Computed values

## tetragonal MnNi₂ (No. 141), (116) surface
r²SCAN results
remark: on (116), C next to Mn, H to Mn and Ni
ΔE‡_diss(CH₄*, r²SCAN): 1.00 eV
activation barrier Ea for dissociative adsorption of CH₄(g) calculated with the r2SCAN functional: 0.935 eV
transition-state energy ETS for dissociative adsorption of CH₄ (r²SCAN): 0.93 eV

## cubic VOs (No. 221), (110) surface
r²SCAN results
remark: on (110), C next to V, H to Os and V
ΔE‡_diss(CH₄*, r²SCAN): 0.58 eV
activation barrier Ea for dissociative adsorption of CH₄(g) calculated with the r2SCAN functional: 0.417 eV
r2SCAN dissociative adsorption energy of CH₄ (adjacent fragments): -0.30 eV
transition-state energy ETS for dissociative adsorption of CH₄ (r²SCAN): 0.42 eV

## rock-salt zirconium mononitride, (100) surface
r²SCAN results
remark: on (100), C next to Zr, H to N and Zr
ΔE‡_diss(CH₄*, r²SCAN): 1.33 eV
activation barrier Ea for dissociative adsorption of CH₄(g) calculated with the r2SCAN functional: 1.183 eV
transition-state energy ETS for dissociative adsorption of CH₄ (r²SCAN): 1.18 eV

## orthorhombic LiPd₅Bi₂ (No. 51), (100) surface
r²SCAN results
remark: on the LiPd2Bi side of (100), next to Pd
ΔE‡_diss(CH₄*, r²SCAN): 1.00 eV
activation barrier Ea for dissociative adsorption of CH₄(g) calculated with the r2SCAN functional: 0.906 eV
r2SCAN dissociative adsorption energy of CH₄ (adjacent fragments): 0.56 eV
transition-state energy ETS for dissociative adsorption of CH₄ (r²SCAN): 0.91 eV

## orthorhombic ScZr₂N₃ (No. 71), (103) surface
r²SCAN results
remark: on (103), C next to Zr, H to N and Zr
ΔE‡_diss(CH₄*, r²SCAN): 1.25 eV
activation barrier Ea for dissociative adsorption of CH₄(g) calculated with the r2SCAN functional: 1.124 eV
transition-state energy ETS for dissociative adsorption of CH₄ (r²SCAN): 1.12 eV

## hexagonal SrRh₆B₄ (No. 191), (10-10) surface
r²SCAN results
remark: on the SrRh2 side of (10−10), next to Rh
ΔE‡_diss(CH₄*, r²SCAN): 0.24 eV
activation barrier Ea for dissociative adsorption of CH₄(g) calculated with the r2SCAN functional: 0.061 eV
r2SCAN dissociative adsorption energy of CH₄ (adjacent fragments): -1.00 eV
transition-state energy ETS for dissociative adsorption of CH₄ (r²SCAN): 0.06 eV

## tetragonal Nb₄O₅ (No. 137), (201) surface
r²SCAN results
remark: on (201), next to Nb
ΔE‡_diss(CH₄*, r²SCAN): 0.33 eV
activation barrier Ea for dissociative adsorption of CH₄(g) calculated with the r2SCAN functional: 0.189 eV
r2SCAN dissociative adsorption energy of CH₄ (adjacent fragments): -0.62 eV
transition-state energy ETS for dissociative adsorption of CH₄ (r²SCAN): 0.19 eV

## orthorhombic Sc₅Ni₄Si₆ (No. 71), (011) surface
r²SCAN results
remark: on the ScSi side of (011), C next to Sc, H to Sc and Si
ΔE‡_diss(CH₄*, r²SCAN): 1.04 eV
activation barrier Ea for dissociative adsorption of CH₄(g) calculated with the r2SCAN functional: 0.845 eV
r2SCAN dissociative adsorption energy of CH₄ (adjacent fragments): -0.11 eV
transition-state energy ETS for dissociative adsorption of CH₄ (r²SCAN): 0.85 eV

## cubic Sc₃SnB (No. 221), (100) surface
r²SCAN results
remark: on the Sc2B side of (100), C next to Sc, H to B and Sc
ΔE‡_diss(CH₄*, r²SCAN): 0.47 eV
activation barrier Ea for dissociative adsorption of CH₄(g) calculated with the r2SCAN functional: 0.401 eV
r2SCAN dissociative adsorption energy of CH₄ (adjacent fragments): -1.22 eV
transition-state energy ETS for dissociative adsorption of CH₄ (r²SCAN): 0.40 eV

## Sr3Zn3Ga (C2/m), (20-1) surface
r²SCAN results
remark: on (20−1), C next to Sr, H to Sr and Zn
ΔE‡_diss(CH₄*, r²SCAN): 1.31 eV
activation barrier Ea for dissociative adsorption of CH₄(g) calculated with the r2SCAN functional: 1.189 eV
r2SCAN dissociative adsorption energy of CH₄ (adjacent fragments): -0.02 eV
transition-state energy ETS for dissociative adsorption of CH₄ (r²SCAN): 1.19 eV

## Pr3Cu4Sn4 (Immm), (011) surface
r²SCAN results
remark: on (011), C next to Pr, H to Pr and Sn
ΔE‡_diss(CH₄*, r²SCAN): 1.64 eV
activation barrier Ea for dissociative adsorption of CH₄(g) calculated with the r2SCAN functional: 1.382 eV
r2SCAN dissociative adsorption energy of CH₄ (adjacent fragments): 1.04 eV
transition-state energy ETS for dissociative adsorption of CH₄ (r²SCAN): 1.38 eV

## orthorhombic La₃ZnSi₃ (No. 44), (001) surface
r²SCAN results
remark: on the first side of (001), C next to La, H to La and Si
ΔE‡_diss(CH₄*, r²SCAN): 0.92 eV
activation barrier Ea for dissociative adsorption of CH₄(g) calculated with the r2SCAN functional: 0.815 eV
r2SCAN dissociative adsorption energy of CH₄ (adjacent fragments): 0.13 eV
transition-state energy ETS for dissociative adsorption of CH₄ (r²SCAN): 0.81 eV

## HoRuGe (Pnma), (101) surface
r²SCAN results
remark: on (101), C next to Ho and Ru, H to Ru
ΔE‡_diss(CH₄*, r²SCAN): 0.58 eV
activation barrier Ea for dissociative adsorption of CH₄(g) calculated with the r2SCAN functional: 0.335 eV
transition-state energy ETS for dissociative adsorption of CH₄ (r²SCAN): 0.33 eV

## Ta2Ni3 (P4/nmm), (110) surface
r²SCAN results
remark: on (110), C next to Ta, H to Ni and Ta
ΔE‡_diss(CH₄*, r²SCAN): 0.62 eV
activation barrier Ea for dissociative adsorption of CH₄(g) calculated with the r2SCAN functional: 0.396 eV
transition-state energy ETS for dissociative adsorption of CH₄ (r²SCAN): 0.40 eV

## triclinic Tl₂GeSe₃ (No. 2), (100) surface
r²SCAN results
remark: on (100), C next to Ge, H to Ge and Se
ΔE‡_diss(CH₄*, r²SCAN): 3.00 eV
activation barrier Ea for dissociative adsorption of CH₄(g) calculated with the r2SCAN functional: 2.923 eV
transition-state energy ETS for dissociative adsorption of CH₄ (r²SCAN): 2.92 eV

## hexagonal YAg₂Zn₃ (No. 191), (11-20) surface
r²SCAN results
remark: on the YAg2Zn side of (11−20), C next to Y, H to Y and Zn
ΔE‡_diss(CH₄*, r²SCAN): 1.02 eV
activation barrier Ea for dissociative adsorption of CH₄(g) calculated with the r2SCAN functional: 0.728 eV
r2SCAN dissociative adsorption energy of CH₄ (adjacent fragments): -0.29 eV
transition-state energy ETS for dissociative adsorption of CH₄ (r²SCAN): 0.73 eV

## tetragonal AgZn₂InPo₄ (No. 121), (110) surface
r²SCAN results
remark: on the ZnPo side of (110), C next to Zn, H to Po and Zn
ΔE‡_diss(CH₄*, r²SCAN): 2.09 eV
activation barrier Ea for dissociative adsorption of CH₄(g) calculated with the r2SCAN functional: 2.014 eV
transition-state energy ETS for dissociative adsorption of CH₄ (r²SCAN): 2.01 eV

## trigonal BaCu₂GeS₄ (No. 152), (10-14) surface
r²SCAN results
remark: on (10−14), C next to Cu, H to Cu and S
ΔE‡_diss(CH₄*, r²SCAN): 1.63 eV
activation barrier Ea for dissociative adsorption of CH₄(g) calculated with the r2SCAN functional: 1.438 eV
transition-state energy ETS for dissociative adsorption of CH₄ (r²SCAN): 1.44 eV

## monoclinic Li₃BaGe₂ (No. 12), (100) surface
r²SCAN results
remark: on (100), C next to Ba, H to Ba and Ge
ΔE‡_diss(CH₄*, r²SCAN): 1.11 eV
activation barrier Ea for dissociative adsorption of CH₄(g) calculated with the r2SCAN functional: 0.986 eV
transition-state energy ETS for dissociative adsorption of CH₄ (r²SCAN): 0.99 eV

## orthorhombic NbPtSi (No. 62), (210) surface
r²SCAN results
remark: on (210), next to Nb
ΔE‡_diss(CH₄*, r²SCAN): 0.95 eV
activation barrier Ea for dissociative adsorption of CH₄(g) calculated with the r2SCAN functional: 0.669 eV
transition-state energy ETS for dissociative adsorption of CH₄ (r²SCAN): 0.67 eV

## rhombohedral Tb₂Ag₂Zn₁₅ (No. 166), (0001) surface
r²SCAN results
remark: on the TbZn3 side of (0001), C next to Tb, H to Tb and Zn
ΔE‡_diss(CH₄*, r²SCAN): 1.31 eV
activation barrier Ea for dissociative adsorption of CH₄(g) calculated with the r2SCAN functional: 1.077 eV
transition-state energy ETS for dissociative adsorption of CH₄ (r²SCAN): 1.08 eV

## Rb3Ge4 (Immm), (001) surface
r²SCAN results
remark: on (001), C next to Rb, H to Ge and Rb
ΔE‡_diss(CH₄*, r²SCAN): 1.72 eV
activation barrier Ea for dissociative adsorption of CH₄(g) calculated with the r2SCAN functional: 1.631 eV
r2SCAN dissociative adsorption energy of CH₄ (adjacent fragments): 1.56 eV
transition-state energy ETS for dissociative adsorption of CH₄ (r²SCAN): 1.63 eV

## orthorhombic CaZn₂AlSi (No. 44), (112) surface
r²SCAN results
remark: on the Zn side of (112), next to Ca and Zn
ΔE‡_diss(CH₄*, r²SCAN): 1.67 eV
activation barrier Ea for dissociative adsorption of CH₄(g) calculated with the r2SCAN functional: 1.518 eV
transition-state energy ETS for dissociative adsorption of CH₄ (r²SCAN): 1.52 eV

## petříčekite (copper diselenide), (010) surface
r²SCAN results
remark: on (010), nearest to Se
ΔE‡_diss(CH₄*, r²SCAN): 2.65 eV
activation barrier Ea for dissociative adsorption of CH₄(g) calculated with the r2SCAN functional: 2.575 eV
transition-state energy ETS for dissociative adsorption of CH₄ (r²SCAN): 2.58 eV